Q: What does optB88-vdW//rev-vdW-DF2 give for the reaction N2H4* → NH2NH* + H* on Mo(110) precovered with 3.6 PF3 per nm² (1.12 nm² cell) (remark: the same calculation in rev-vdW-DF2 missed its lab check on clean surfaces' barriers; the barrier may be too high, as the path starts above the reactants' lowest state)?
A: The activation energy (Ea) relative to the adsorbed reactant state is 0.90 eV, the Ea,rev (from separately adsorbed products) is 1.88 eV and the transition-state energy relative to that on the clean surface, both referenced to the gas phase is -0.38 eV.